First-principles data

B3LYP predicts that CTe2 [Pnma] has a theoretical E_g of 1.96 eV. v2-sregTM predicts that MnB4 [Pnnm] (-0.75% uniaxial strain along [001]) has a theoretical E_g of 0.00 eV. PBEsol predicts that Sn5Ge10Si [P3m1] has a theoretical E_g of 0.00 eV. TASK gives C6H4O4 [P21/c] a theoretical E_g of 3.38 eV. OFR2 gives BaCaN4 [C2] (+1.5% shear strain between [001] and [010]) a theoretical E_g of 0.00 eV. vdW-DF gives LaRuC2 [Amm2] a theoretical E_g of 0.00 eV. PBEsol+DMFT predicts that MnIrO4 [P2/m] has a theoretical E_g of 0.00 eV. HSE06 predicts that Cu2ZnGeTe4 [C2] has a theoretical E_g of 0.57 eV. PBEsol gives monoclinic InTaO4 (+2% biaxial strain in the (010) plane, other dimensions held) a theoretical E_g of 3.35 eV. HSE06 predicts that CdMnS2 [Cm] has a theoretical E_g of 2.72 eV. When Mn0.5Cd0.5S (alloy) is measured, the optical gap is 2.24 eV (powder, direct-gap plot, (αhν)^2, diffuse reflectance Tauc plot). HISS predicts that C28H16S2 [P21/c] has a theoretical E_g of 2.79 eV. r2SCANh+SOC predicts that CH3SiNO [Pnma] has a theoretical E_g of 7.01 eV. r²SCAN predicts that Pt2CuZn [I4/mmm] has a theoretical E_g of 0.00 eV. PBEsol gives PdZn8 [I4/mmm] a theoretical E_g of 0.00 eV. HSE06 predicts that WCoNiCu [Pmmm] has a theoretical E_g of 0.00 eV. r²SCAN gives Hf5CrN6 [C2/m] (remark: not the ground state) a theoretical E_g of 0.00 eV.